Computed values

Calculations on the elementary step *H₂O → *OH + *H on Rh(211) in the presence of 1.7 adsorbed MeCp per nm² (1.78 nm² cell) with r2SCAN+rVV10//rev-vdW-DF2 (remark: the same calculation in rev-vdW-DF2 missed its lab check on clean surfaces' barriers; the layer has a lower arrangement that the search missed; counts from the reactant's rearranged layer; the slab's lower magnetic state isn't used) yield a reverse Ea relative to isolated adsorbed products of 1.44 eV.
Calculations on a bilayer of SnSSe (Se-Sn-S from the bottom) on SnSSe (S-Sn-Se from the bottom) in AbC AcB stacking (sites lettered from the bottom, anions in capitals) with rev-vdW-DF2 (remark: not checked against measurements; sensitive to the choice of valence shells) yield a vertical separation between the closest atomic planes of neighboring layers of 2.993 angstrom.
Calculations on an interstitial Cl atom beneath the TaSi₂(10-12) surface with Si termination (1.0 Cl atoms/nm², most stable site up to 2.15 Å deep) with rev-vdW-DF2 (remark: this method missed its lab check on pure metals; a host atom moved far off its site; metastable, as a structure with a displaced host atom lies over 1 eV lower; reference state: a host atom moved far off its site) yield a relative energy (on-surface chlorine taken as zero) of 6.66 eV.
With DFT-r2SCAN, we obtain for P on Si's site next to a vacancy of Si in alpha-quartz SiO2 (P3221) (net spin 1 μB at charge 0 and 0 μB at charge -1, in a metastable form at charge -1) a mass-weighted atomic displacement between the relaxed 0 and -1 charge states of 11.99 amu^½ Å and a maximum atomic displacement between charge states 0 and -1 of 1.71 angstrom.
Calculations on an O atom (bonded to 3 Ga; 2.53 Å from the defect) at an O vacancy (charge +2; the missing O was bonded to 2 Ga and 1 Zn; nearest metals Zn at 1.9 Å, Ga at 1.9 Å, Ga at 3.0 Å, Zn at 3.3 Å and Ga at 3.5 Å) in amorphous ternary oxide containing gallium and zinc in a mole ratio of 2 to 1 with LAK on r2SCAN geometries (remark: such values missed their lab check; a learned potential made the glass) yield a ¹⁷O NMR quadrupolar coupling parameter C_Q of 6.11 MHz.
Calculations on the 4H-SiC(000-1) surface with every top C atom bearing one H, once 6.1 HF/nm² have been adsorbed (0.98 nm² cell) with r2SCAN+rVV10 (remark: a rebuilt layer, which a real surface needn't reach; on the hexagonally stacked one of this polytype's two terraces) yield a mean QTAIM (Bader) atomic charge of added H bonded to 1 C of -0.01 e and a mean H-C bond length for added H bonded to 1 C of 1.084 angstrom.
With r2SCAN ΔSCF on r2SCAN+rVV10 geometries, we obtain for an In atom (bonded to 3 N, and to O of the surface) of intact adsorbed In(NMe2)3 on amorphous InGaZnO4 with 6.9 OH per nm² (coverage 0.86 per nm²) (remark: not checked against measurements; one small patch, and a learned potential made the glass; the surface is metastable, as it has a lower form) a core-level In 3d5/2 binding-energy shift (relative to In bonded to 3 N in gaseous In(NMe2)3) of 0.06 eV, an initial-state part of the In 3d5/2 shift (relative to In bonded to 3 N in gaseous In(NMe2)3) of 1.02 eV and a final-state (screening) part of the In 3d5/2 shift (relative to In bonded to 3 N in gaseous In(NMe2)3) of -0.96 eV.
Calculations on the dication [Mo(H₃SiO₄)(H₂O)₅]²⁺ in water (octahedral, quartet, ligand bound by 1 O, protonated at O ×3; ligand, in any protonation state: silicate) with B3LYP-D4/C-PCM with no outer waters yield a highest harmonic vibrational frequency of 3808 cm-1.
With LAK on r2SCAN geometries, we obtain for an O atom (bonded to 3 In and 1 Ga; to 2 In and 1 Ga without the defect; 3.21 Å from the defect) at an O vacancy (charge 0; the missing O was bonded to 2 In, 1 Ga and 1 Zn; nearest metals Zn at 1.5 Å, Ga at 1.6 Å, In at 2.7 Å, In at 2.7 Å and Zn at 3.2 Å) in a-InGaZnO (In:Ga:Zn = 2:1:2) (remark: such values missed their lab check; a learned potential made the glass) a ¹⁷O NMR quadrupolar coupling parameter C_Q of 2.92 MHz.
With harmonic transition-state theory on r2SCAN+rVV10//rev-vdW-DF2, we obtain for the elementary step Cu(P(CH₃)₃)* -> Cu* + P(CH₃)₃* over Al/Cu-terminated η2-CuAl(001), axis setting b < c < a (remark: the same calculation in rev-vdW-DF2 missed its lab check on barriers) a log10 of the forward rate coefficient in s⁻¹ at 200 °C of 2.1, a log10 of the forward rate coefficient in s⁻¹ at 300 °C of 4.0, a log10 of the forward rate coefficient in s⁻¹ at 400 °C of 5.2 and a base-10 logarithm of the per-site reverse rate constant in s⁻¹ at 300 °C and unit coverages of 8.2.
With RPBE//rev-vdW-DF2, we obtain for the loss of one H atom from adsorbed N₂H₄ to the Mo(321) surface, leaving NH₂NH* and H*, at an iodine precoverage of 6.3 atoms per nm² (1.11 nm² cell) (remark: not checked against measurements) a reaction energy for separately adsorbed reactants and products of -0.55 eV.
Calculations on Pt on Ge's site in alpha-quartz GeO2 (P3121) with DFT-r2SCAN (remark: this charge state isn't settled) yield a Bader charge of the Pt atom in charge state +2 of 1.43 e and a Bader charge of the Pt atom in charge state +1 of 1.70 e.
With HSE06 on r2SCAN+rVV10 geometries, we obtain for polar orthorhombic (Pca21) HfO2 with Sc on 12.5% of the cation sites and compensating vacancies on 3.12% of the O sites ((001) film at -2% biaxial strain, one quasi-random Hf28Sc4O62 cell, uniform polarization reversal through the tetragonal structure) (remark: not checked against measurements; the tetragonal structure is distorted) a polarization reversal barrier of 50.0 meV per formula unit.
With HSE06 on r2SCAN geometries, we obtain for an O atom (bonded to 3 In; 3.18 Å from the defect) at an O vacancy with one H 3.3 Å away (charge -1; as H on metal; the missing O was bonded to 3 In; the metals nearest to the vacant site are In at 1.4 Å, In at 1.9 Å, In at 2.3 Å, In at 3.1 Å and In at 3.8 Å) in amorphous In2O3 (remark: such values missed their lab check; a learned potential made the glass; metals trap two of the electrons, and in HSE06 such forms are almost never as stable as charge +1) a ¹⁷O NMR quadrupolar coupling parameter C_Q of 4.75 MHz.
Calculations on the reaction Sn* + 4 F* + 3 C2H6(g) → Sn vacancy + SnF(C2H5)3(g) + 3 HF(g) at a top Sn atom (originally bonded to 6 F) on (001)-oriented SnF₄ surface (1.65 nm² cell) with RPBE//r2SCAN+rVV10 (remark: r2SCAN+rVV10 missed its lab check on which materials etch) yield an energy of the overall reaction per atom removed of 3.71 eV.
Calculations on the reaction of Ni(CH₂CHCH₂)₂ gas with 6 O₂ gas to form solid nickel, 6 CO₂(g) and 5 H₂(g) with ωB97M(2) with measured sublimation enthalpies (remark: the same calculation in ωB97M-V missed its lab check) yield a ΔH_rxn(298 K) of -24.89 eV.